First-principles data

Q: What does r2SCAN give for the (110) surface of VPt3 (Pm-3m)?
A: The surface energy γ is 2.32 J/m^2.

Task: estimate the r2SCAN result for the (010) surface of AgCd2BS4 (Pmn21).
Answer: surface energy γ 0.29 J/m^2

Q: What does r2SCAN+rVV10 give for the (023) surface plane of Na<sub>2</sub>PdO<sub>2</sub> (Cmc2<sub>1</sub>, No. 36) (remark: may be polar)?
A: The surface energy γ is 1.16 J/m^2.

Q: What does r2SCAN give for the (151) surface plane of Ta<sub>5</sub>B<sub>6</sub> (Cmmm, No. 65)?
A: The surface energy γ is 3.19 J/m^2.

Task: estimate the r2SCAN+rVV10 result for the (201) surface plane of GdIr<sub>2</sub>Si<sub>2</sub> (P4/nmm, No. 129).
Answer: surface energy γ 2.15 J/m^2

Q: What does r2SCAN give for the (110) surface plane of elpasolite Cs<sub>2</sub>NaInF<sub>6</sub>?
A: The surface energy γ is 0.42 J/m^2.

Task: estimate the PBEsol result for the (102) surface of RbNi4As3 (P4/mmm) (no spin).
Answer: surface energy γ 0.56 J/m^2

Q: What does r2SCAN+rVV10 give for the (011) surface plane of calcium orthostannate (Pbam, No. 55)?
A: The surface energy γ is 1.58 J/m^2.